Task: estimate the r2SCAN+rVV10 result for Ca2PbBr6 (C2/m).
Answer: exfoliation energy 10.2 meV/Å², exfoliation energy 55 meV/atom and layer ionisation energy 7.33 eV